According to PET-OMAD-S+D3(BJ) (machine-learned potential), gallium arsenide (-1.5% biaxial strain parallel to (001)) has a strain energy per atom of 3.361 meV/atom and a mean in-plane stress σ$_∥$ (positive = tensile) of -1.635 GPa.
At the PET-MAD-S 1.6 (machine-learned potential) level, cubic BAs (space group F-43m) (+2.4% uniaxial strain along [111]) shows a strain energy per atom of 7.277 meV/atom and an applied uniaxial stress (σ > 0 for tension) of 7.020 GPa.
According to GFN1-xTB (tight binding), C (space group Fd-3m) (+0.8% biaxial strain in the (001) plane) has a strain energy per atom of 2.625 meV/atom and a mean in-plane stress σ$_∥$ (positive = tensile) of 9.348 GPa.
At the GFN1-xTB (tight binding) level, clausthalite (lead selenide) (ε = +4.5% along [001], all other strain components zero) shows a strain energy per atom of 40.47 meV/atom and an applied uniaxial stress (σ > 0 for tension) of 10.13 GPa.
At the GFN1-xTB (tight binding) level, gallium nitride (-1% uniaxial deformation along [0001]) shows a strain energy per atom of 0.750 meV/atom and an applied uniaxial stress (σ > 0 for tension) of -1.845 GPa.
According to PET-OMat-S (machine-learned potential), fluorite-type AuIn$_2$ (+1.6% biaxial strain parallel to (001)) has a strain energy per atom of 2.872 meV/atom and a mean in-plane stress σ$_∥$ (positive = tensile) of 1.043 GPa.
According to LAK, rhombohedral potassium niobate (space group R3m) (-0.75% biaxial strain parallel to (0001)) has a strain energy per atom of 1.640 meV/atom and a mean in-plane stress σ$_∥$ (positive = tensile) of -2.124 GPa.
According to EAM (force field), fluorite-type platinum dialuminide (+2.4% biaxial strain in (110), no Poisson relaxation) has a strain energy per atom of 11.08 meV/atom and a mean in-plane stress σ$_∥$ (positive = tensile) of 3.584 GPa.